Simulation summary

tetragonal LaLuPd2Si6 (space group #99), element: Pd by r2SCAN, initial state alone => site-averaged Pd 3d5/2 BE (initial-state approximation) 337.09 eV, range of initial-state Pd 3d5/2 binding energies across sites 0.25 eV